According to r2SCAN, orthorhombic Ti4PtNiAl6 (Imm2, orthorhombic) (+0.5% biaxial strain in the (001) plane) has a N(E) within ~0.4 eV of E_F of 0.663 states/eV per atom, an energy difference ΔE with respect to the unstrained lattice of 0.597 meV/atom and a mean in-plane stress (negative in compression) of 1.164 GPa.

At the PBEsol level, cubic Mn7Pb (Fm-3m, cubic) (on the lattice of Mn7Ge) (remark: doubtful) shows a total magnetic moment per atom of 0.75 Bohr magnetons per atom.

According to r2SCAN+D3(BJ)-ATM, triclinic C12H8N2Se4 (P-1, triclinic) has an electron effective mass m* of 0.53 m₀.

According to HSE06, rhombohedral CrVF6 (R-3, rhombohedral) has a computed band gap of 3.72 eV.

At the mTASK level, tetragonal Ce2PdIn8 (P4/mmm, tetragonal) (+3% uniaxial strain along [100]) shows a total magnetic moment per atom of 0.20 Bohr magnetons per atom.

At the r2SCAN level, tetragonal TaFe2Al (P4/mmm, tetragonal) shows a mass density of 10.37 g/cm3, a ⟨d_NN⟩ of 2.551 Å, a unit cell dimension a of 2.974 Å, a lattice constant c of 5.785 Å and a mean bond length between the Ta site and its 8 nearest neighbours of 2.556 Å.

According to r2SCAN, SrRhIrGe2 (I-4m2) has a N(E) within ~0.2 eV of E_F of 0.245 states/eV per atom.

At the SevenNet-l3i5 (machine-learned potential) level, orthorhombic Cu2HgSiO4 (Pmn21, orthorhombic) shows a frequency of the lowest Γ-point optical mode (negative values denote imaginary frequencies) of 17.07 cm⁻¹.